First-principles data

With r²SCAN, we obtain for NiMn₄Hf₅ (P4/mmm, No. 123) a cell volume per atom of 16.6 Å³/atom.